Calculated properties

PBE gives NiMn (space group No. 38) (at 5 GPa) a density of states within about 0.4 eV of the Fermi energy of 1.242 states/eV per atom and a highest spin moment of any atom of 1.899 μ_B. r2SCAN gives CrMnFe2O6 (space group No. 11) a magnetization M of 0.1 μ_B/atom. PBE predicts that InAl7N8 (space group P4/mmm) has a theoretical bandgap of 2.3 eV. LDA predicts that anatase HfO2 (space group I41/amd) has a formation energy per atom of -4.0 eV per atom. As measured, HfO2 (phase not stated) has a formation enthalpy of -1118 kJ/mol (298 K). LDA predicts that NbPt3 (space group No. 221) has a formation energy per atom of -0.5 eV per atom. PBE gives NaAgSe (space group No. 129) (+0.75% biaxial strain in the (001) plane) (remark: doubtful: the pseudopotential, basis or grid may have caused an error) a frequency of the lowest Γ-point optical mode (negative values denote imaginary frequencies) of 56.83 cm-1. rev-vdW-DF2 predicts that Pb4C3Ge (space group No. 38) has a density of states within about 0.2 eV of the Fermi energy of 0.188 states/eV per atom. RPBE predicts that LiAgSb2O6 (space group No. 155) (remark: doubtful: the gap is so narrow that the bands may be crossed or inverted) has a theoretical bandgap of 0.1 eV. rev-vdW-DF2 gives Cu2PBr (space group No. 187) a volume per atom of 21 Å3/atom. PBEsol gives a sheet of TaWS2Se2 a density of states within about 0.2 eV of the Fermi energy of 0.489 states/eV per atom. PBEsol predicts that Sr2HfTiO6 (space group No. 38) (-1.6% biaxial strain in the (010) plane) has a harmonic average of the effective mass of holes over crystal directions of 1.226 m0 and an average of the two in-plane principal stresses (tension taken as positive) of -5.447 GPa. LDA gives a sheet of SnMgO2 (-1% biaxial strain in its plane) (remark: doubtful: it relaxed to a cell whose proportions differ from the given one's by over 8%) a conduction-band effective mass of 0.67 m0. PBE gives AuCuSn2 (space group P-3m1) (remark: without LO-TO splitting) a top zone-centre optical mode of 191 cm-1. r2SCAN gives Ba4Bi3 (space group No. 220) a formation energy per atom of -1.2 eV per atom. LDA predicts that Co3Pd (space group No. 44) (no spin) (remark: doubtful: it includes the strain energy of another functional's geometry) has an energy relative to the ferromagnetically initialized state of 238.8 meV per Co atom. r2SCAN gives Si5C3Ge2 (space group No. 119) (-1.5% biaxial strain in the (001) plane) a theoretical bandgap of 0.0 eV.